{"formula": "hexagonal Ti5Si3", "sg": "#193", "case": "Cr_i migration", "xc": "optB86b-vdW on r²SCAN geometries", "μ(Cr) in the lowest-energy state [μ_B]": 1.17}